DFT results

Formula	Method	Volume per atom [Å3/atom]
anti-Ruddlesden–Popper Ca4Bi2O	HSE	26.6